Q: What does SCAN give for Nb2Se3SBr4 [Cm] (remark: doubtful: it includes the strain energy of another functional's geometry)?
A: The ΔH_mix relative to NbSe2Br2 (C2/m) and NbS2Br2 (C2/m) is 5.43 meV/atom.